At the LDA level, a neutral vacant phosphorus site (Va_P) (next to 4 La and 2 Y) in LaP₂Y (space group P4/mmm, no. 123) (32-site supercell) shows an average DOS within approximately ±0.4 eV of the Fermi level of 0.261 states/eV per atom. At the GGA-PBEsol level, Lu₃Nb₄ScSi₄ (space group I4mm, no. 107) shows an average DOS within approximately ±0.4 eV of the Fermi level of 0.769 states/eV per atom, an ω_max(Γ) of the simulation cell of 330.1 1/cm and an energy relative to the composition-weighted average of ScNbSi and LuNbSi in their P4/nmm forms of 2.901 meV/atom. At the r²SCAN+SOC level, neutral boron at an interstitial site (Bᵢ) in AgLa₂Si₂ (space group P4/mbm, no. 127) (30-site supercell) shows an average DOS within approximately ±0.4 eV of the Fermi level of 0.489 states/eV per atom. According to GGA-PBEsol, hafnium-site zirconium (Zr_Hf) (site 2 of 3) in Hf₃N₄Ta (space group Pmm2, no. 25) (substitution level 1/12) has an average DOS within approximately ±0.4 eV of the Fermi level of 0.312 states/eV per atom. According to SG4, Rh₂TiV (space group P4/mmm, no. 123) has an average DOS within approximately ±0.4 eV of the Fermi level of 1.237 states/eV per atom and an energy relative to the composition-weighted average of TiRh and VRh in their P4/mmm forms of 44.99 meV/atom. According to BLYP, HfZrGe2As2 (space group P4mm) has an average DOS within approximately ±0.4 eV of the Fermi level of 0.338 states/eV per atom. According to WC, neutral hydrogen at an interstitial site (Hᵢ) in Ga₁₂Mg (space group Im-3, no. 204) (26-site supercell) has an average DOS within approximately ±0.4 eV of the Fermi level of 0.369 states/eV per atom. At the GGA-PBEsol level, gold-site indium (In_Au) (site 4 of 5) in AlAu₁₄Mg (space group P4/mmm, no. 123) (substitution level 1/28) (remark: doubtful: the k-mesh, or the interpolation on it, may be too coarse) shows an average DOS within approximately ±0.4 eV of the Fermi level of 0.310 states/eV per atom. At the LDA level, Pb substituting for Sb in Zr6RhSb2 (space group P31m) (1 in 6) shows an average DOS within approximately ±0.4 eV of the Fermi level of 0.907 states/eV per atom. At the HSE12 level, AuIn₂NiPd (space group P3m1, no. 156) shows an average DOS within approximately ±0.4 eV of the Fermi level of 0.328 states/eV per atom. At the LDA level, CrPt₇ (space group Fm-3m, no. 225) shows an average DOS within approximately ±0.4 eV of the Fermi level of 1.307 states/eV per atom, a DOS spin polarization near EF of 24.72 % and a maximum local spin moment of 3.024 μ_B. At the LDA level, cobalt-site zinc (Zn_Co) in Co₂IrSc₄ (space group R-3m, no. 166) (substitution level 1/8) shows an average DOS within approximately ±0.4 eV of the Fermi level of 0.598 states/eV per atom. According to HSEsol, BiScZr (space group I4/mmm, no. 139) has an average DOS within approximately ±0.4 eV of the Fermi level of 0.740 states/eV per atom. According to r²SCAN, MgRhCu2 (space group P4/mmm) has an average DOS within approximately ±0.4 eV of the Fermi level of 0.499 states/eV per atom. According to r²SCAN, Ti8ZnSb2 (space group P-1) has an average DOS within approximately ±0.4 eV of the Fermi level of 1.037 states/eV per atom. At the HSE level, Ta₆Zn₇ (space group R-3m, no. 166) shows an average DOS within approximately ±0.4 eV of the Fermi level of 0.363 states/eV per atom.